Ba3Ta2O8 in R-3m / HSE06+BSE / BSE refractive index at 589 nm: 1.975
Sr2GeO4 in #139, (001)-plane biaxial strain: +1.5%, cell clamped out of plane / HSE06+BSE / BSE refractive index at 589 nm: 2.057
magnesium beryllium zinc selenide MgBeZn2Se4 in #156 / HSE06+BSE / BSE refractive index at 589 nm: 2.616
Ba2ZrGeO6 in Fm-3m, on the lattice of Ba2ZrSnO6 / HSE06+BSE / BSE refractive index at 589 nm: 2.258
Rb2Cd2F4BrCl in #107 / HSE06+BSE / BSE refractive index at 589 nm: 1.725
ZrGeO4 in #141 / HSE06+BSE / BSE refractive index at 589 nm: 2.102
InGaAl2N4 in Cm / HSE06+BSE / BSE refractive index at 589 nm: 2.405
zinc gallium aluminum sulfide ZnGaAlS4 in #82 / HSE06+BSE / BSE refractive index at 589 nm: 2.497